Computed values

MnFe7N2 (space group I4/mmm) by LDA (remark: doubtful: it includes the strain energy of another functional's geometry) -> excess enthalpy over a mechanical mixture of Pm-3m Mn4N and Pm-3m Fe4N -7.809 meV atom⁻¹